Calculated properties

Q: What does r2SCAN give for CoZrGe (space group Pnma, no. 62)?
A: The a-axis lattice constant is 6.541 Å, the b is 3.923 Å, the c-axis length is 7.171 Å, the calculated density is 8.041 g/cm³, the ⟨d$_{NN}$⟩ is 2.501 Å and the average distance from Zr to its 16 nearest neighbors is 3.036 Å.

Q: What does HISS+SOC give for the (10-11) surface of SrOs2O6 (space group P-31m) (6.8 Å film)?
A: The calculated direct gap E$_g$,dir is 0.998 eV.

Task: estimate the vdW-DF3-opt2 result for the (10-10) surface of Ti3Co2Ga3 (space group P-62m) (22.8 Å film).
Answer: density of states within about 0.2 eV of the Fermi energy 0.667 states/eV per atom

Task: estimate the LDA result for an Y$_2$Sb(001) slab (space group P4/nmm, no. 129) (t$_{film}$ = 8.4 Å).
Answer: density of states within about 0.2 eV of the Fermi energy 0.868 states/eV per atom

Task: estimate the HSE06 result for the (100) surface of Pt4ZnAl3 (space group I4/mmm) (6.0 Å film) (remark: doubtful: it includes the strain energy of another functional's geometry).
Answer: E$_{surf}$ 1.62 J/m^2

Q: What does HSE06 give for InGa2Sb3 (space group Cmc21)?
A: The a-axis lattice constant is 4.421 Å, the b is 23.00 Å, the c-axis length is 7.285 Å, the calculated density is 5.556 g/cm³, the ⟨d$_{NN}$⟩ is 2.684 Å and the minimum atomic pair distance r$_{min}$ is 2.653 Å.

Task: estimate the r2SCAN result for InY$_3$S (space group Cmcm, no. 63).
Answer: a-axis lattice constant 3.951 Å, b 12.98 Å, c-axis length 10.31 Å, calculated density 5.193 g/cm³, ⟨d$_{NN}$⟩ 2.795 Å and minimum atomic pair distance r$_{min}$ 2.675 Å

Task: estimate the MVS result for PdLaSi (space group P2$_1$3, no. 198).
Answer: density of states within about 0.4 eV of the Fermi energy 0.498 states/eV per atom

Task: estimate the r2SCAN result for V$_2$Ni$_2$O$_7$ (space group C2/c, no. 15) (remark: not the ground state).
Answer: electron band mass 2.13 m0

Q: What does PET-OMat-S (machine-learned potential) give for MnPd4Pt (space group C2/m) (remark: not the ground state)?
A: The V/N is 15.2 Å3/atom.

Q: What does r2SCAN+D3(BJ) give for V$_\text{Pd}$ (q = 0) (site 3 of 3) in Cu$_3$Pd$_5$ (space group Cmmm, no. 65) (simulation box of 32 atoms)?
A: The density of states within about 0.4 eV of the Fermi energy is 0.835 states/eV per atom.

Task: estimate the PBEsol result for SnCd$_2$GePSb$_3$ (space group P1, no. 1).
Answer: V/N 30.1 Å3/atom

Task: estimate the TASK result for Cs2MoF6 (space group P-3m1).
Answer: maximum local spin moment 1.804 μ_B

Q: What does r2SCAN give for N$_\text{i}$ (q = 0) in PdMoTi$_2$ (space group Fm-3m, no. 225) (32-atom supercell, referenced to the pure elements)?
A: The E$_{form}$ is -0.49 eV.

Task: estimate the PBEsol result for Sn$_\text{W}$ in Al$_5$W (space group P6$_3$22, no. 182) (sublattice concentration 1/8).
Answer: density of states within about 0.4 eV of the Fermi energy 0.312 states/eV per atom

Task: estimate the HSE06 result for an AlZnAsSe(11-20) slab (space group R3m, no. 160) (t$_{film}$ = 8.0 Å).
Answer: calculated direct gap E$_g$,dir 2.834 eV